DFT results

HSE06 with spin-orbit coupling where it matters, over all directions predicts that SrTa2O6 (P4/mmm, tetragonal) (carriers: electrons) has a conduction-band effective mass of 0.44 m_0.
r²SCAN, by a search for non-collinear orders predicts that Fe3Co2Ir3 (P4/mmm, tetragonal) has a net magnetic moment (non-collinear calculation) of 13.18 μB per formula unit.
r²SCAN+rVV10 gives O1-NiO2 a cell volume per atom of 9.6 Å³ per atom.
vdW-DF-cx predicts that SrSbSe2F (P4/nmm, tetragonal) has a net magnetic moment μ of 0.00 Bohr magnetons per atom.
Meep, on r²SCAN+U with the gap of HSE06 predicts that α-TiO has a WGP ER (λ = 365 nm) of 13.3 dB and a TM transmittance of the wire-grid polarizer at 365 nm of 61 %.
r2SCAN meta-GGA gives Sc2Hf2C2NCl2 (P-3m1, trigonal) a K_0 of 61 GPa.
r2SCAN meta-GGA predicts that TiVRe2 (Fm-3m, cubic) has an E_form of -0.45 eV/atom.
PBEsol, with HSE06's band energies predicts that CuBe2GaS4 (I-4, tetragonal) (carriers: electrons) has a relative contribution of acoustic phonons to the resistivity for conduction electrons, to the nearest 5 per cent of 0.00 % and a conduction-band density-of-states mass from the HSE06 band structure of 0.61 m_0.